Calculated properties

formula  symmetry  method  field gradient Vzz (Na) [×10²¹ V/m²]  field gradient's asymmetry (Na)  quadrupole coupling size (Na) [MHz]  highest NQR line (Na) [MHz]  field gradient Vzz (S) [×10²¹ V/m²]  field gradient's asymmetry (S)
rhombohedral Er1 Na1 S2  #166  r²SCAN  -0.172  0.00  0.433  0.217  -0.049  0.00